Calculated properties

crystal, space group, case, theory, remark, result
interstitially incorporated V in amorphous Ta50Si20N30, -, "geometry-optimized from the largest cavities, site average", RPBE on r2SCAN geometries, "not checked against measurements; a learned potential made the glass; an estimate, as the glass settled further at some sites", E_sol vs. bulk V -0.35 eV
amorphous indium gallium zinc oxide with an atomic ratio of In:Ga:Zn = 1:4:1, -, "Ga atom (bonded to 5 O; 3.65 Å from the defect) at an O vacancy (charge 0; the missing O was bonded to 3 Ga; nearest metals Ga at 1.5 Å, Ga at 1.7 Å, Ga at 2.5 Å, Ga at 3.3 Å and Ga at 3.5 Å)", LAK on r2SCAN geometries, such values missed their lab check; a learned potential made the glass, ⁷¹Ga NMR quadrupolar coupling parameter C_Q -15.7 MHz
RuTi, No. 221, "zirconium substituting for titanium (ZrTi), element-rich limits at μi = μi(pure element) or where a vacancy formation energy reaches zero, other compounds neglected", r2SCAN, not checked against measurements, "solution energy of Zr under Ru-rich conditions, relative to bulk Zr -1.06 eV; solution energy of Zr under Ti-rich conditions, relative to bulk Zr 0.64 eV"
α-As2Te3, C2/m, interstitial N, DD-RSH-CAM, this charge state isn't settled, "shortest N–As separation, defect charge +1 1.86 Å"
antipolar o-ZrO2 (Pbca) with 3.12% of cation sites occupied by Sr and 6.25% by Ta, -, "fully relaxed Zr29Ta2SrO64 supercell, one special quasi-random structure", r2SCAN, not checked against measurements, shortest lattice parameter of the pseudocubic cell 5.051 Å; intermediate axis length of the pseudocubic unit cell 5.107 Å; longest pseudocubic lattice constant 5.273 Å
silicon-doped InSb (F-43m) with a dopant concentration of 2.3×10²⁰ atoms/cm³ (1.56% of the antimony replaced), -, "ordered doping with neutral centers, lattice parameters constrained to undoped r2SCAN+rVV10 values, excluding spin-orbit coupling", r2SCAN, not checked against measurements, "ΔE_VBM (doped minus undoped, host cores aligned) 0.024 eV; spectral weight retained by the valence band edge 99 %; VBM weight on Si 0.9 %; host-core-aligned shift of the conduction band minimum (CBM) with doping 0.023 eV; Bloch character retained by the conduction band edge 100 %; proportion of the CBM wavefunction residing on Si 0.6 %"
reaction Hf(NH3)CpCl* → Hf(NH3)(Cp)* + Cl* on Hf/N-terminated HfN(100), -, -, harmonic transition-state theory on r2SCAN+rVV10//rev-vdW-DF2, the same calculation in rev-vdW-DF2 missed its lab check on barriers, "200 °C forward rate constant, log10(k/s⁻¹) 7.7; 300 °C forward rate constant, log10(k/s⁻¹) 8.6; 400 °C forward rate constant, log10(k/s⁻¹) 9.2"
an intermediate of the gas-phase oxidative addition MoHCp(CO)2 + H2 → MoH3Cp(CO)2, -, "singlet, with both the old and the new bonds", ωB97M-V//ωB97X-D3(BJ), not checked against measurements, enthalpy relative to the separated reactants at 298 K -101.2 kJ mol⁻¹
amorphous InGaZnO4, -, "one Ar atom, at one cell's lowest site, centred 1.12 Å from the nearest atom of the undisturbed glass, closest contact Ar to O 2.69 Å", r2SCAN on r2SCAN+rVV10 geometries, not checked against measurements; a learned potential made the glass; bonds of the glass change, incorporation energy relative to the isolated gas species (negative if bound) 1.65 eV
gas-phase dissociative ionization e⁻ + RhCp(NH3) → RhCp⁺ + NH3 + 2 e⁻, -, -, CCSD(T)//ωB97X-D3(BJ), not checked against measurements, 0 K thermochemical limit for the reaction 7.61 eV
TaN (tantalum mononitride), No. 187, "beryllium diffusing by the vacancy mechanism, on the Ta sublattice, in a pair with one Ta vacancy", r2SCAN, not checked against measurements; a structure wasn't relaxed in its final electronic state, "Eb(solute–vacancy), with Eb > 0 for attraction 1.56 eV"
Si, Fd-3m, "interstitial K at the 90° Shockley partial, Burgers vector 1/6⟨112⟩, line along ⟨110⟩, glide plane (111), core structure: glide set, with the single-period reconstruction, one defect per 15.4 Å of line", r2SCAN, -, "shortest interatomic distance to K at the core in charge state +1 2.76 Å; Löwdin charge on K at the dislocation core in charge state +1 0.83 e; distance of the lowest-energy site from the dislocation core centre, charge state +1 3.3 Å; ΔV/V (Voronoi) of its most favorable site in the clean core (q = +1) 1.2 %"
HfZrO4 (HZO), No. 7, "strontium substituting for hafnium (SrHf), spin state with total moment 1 μB for defect charge -1 and 0 μB for defect charge -2", HSE06 + one-dimensional multiphonon theory, "one charge is never the lowest (negative U); the host also self-traps holes; from an extrapolated curve; near or past the s-wave limit, so it only shows fast capture; such values missed their lab check badly, and real capture can be far faster", "direct multiphonon-emission cross section for valence-band hole capture at 300 K, q = -2 1e-13 cm²; direct multiphonon-emission cross section for valence-band hole capture at 150 K, q = -2 2.3e-13 cm²; direct multiphonon-emission cross section for valence-band hole capture at 450 K, q = -2 6.5e-14 cm²; Cp (300 K, direct multiphonon capture, defect charge q = -2 before capture) 7.8e-07 cm³/s; activation energy of the hole capture cross section near 300 K for charge state -2 -0.03 eV"
F-terminated amorphous SiO2 (4.1 F nm⁻²), -, "surface Si atom (bonded to 3 O, and to N of the adsorbate; 1.4 Å below the adsorbate-free surface's top heavy atom) beside reacted Mo(NMe2)4 (inserted into a surface Si-O bond), surface coverage 0.69 nm⁻²", PBEsol ΔSCF on r2SCAN+rVV10 geometries, "its lab check passed, but had no case like this; one small patch, and a learned potential made the glass; the surface is metastable, as it has a lower form; other products may be lower", "Si 2p3/2 core ionization energy (relative to the vacuum level of the surface with no adsorbate, calibrated using one experimental peak) 108.71 eV; Si 2p3/2 binding energy shift relative to the substrate peak -0.54 eV"
wurtzite GaN, P63mc, "B on Ga's site next to Mg on Ga's site, charge 0, spin 1/2, about C1 symmetry, nucleus: Ga with 4 N at 1.92 to 1.94 Å, 1.93 Å from the atom with the most spin", PBEsol on HSE06 geometries, the isotropic part lacks core polarization, ⁶⁹Ga isotropic hyperfine coupling -84.0 MHz; anisotropic part (A∥ − a_iso)/2 of the ⁶⁹Ga hyperfine interaction -1.85 MHz
TiSi2, Cmcm, "P trapped at a vacancy of Ti, P next to 8 Si, including the vacancy's formation, P taken from PH3 with release of H2, removed Ti referred to the pure element", r2SCAN+rVV10 on rescaled r2SCAN geometries, not checked against measurements, dissolution energy neglecting zero-point vibrations 4.44 eV; zero-point-corrected dissolution energy (zero-point term from r²SCAN) 4.25 eV